Calculated properties

At the DFT-PBEsol level, Hf$_{3}$MoC$_{4}$ [I4/mmm, no. 139] shows a V/N of 11.6 Å³/atom.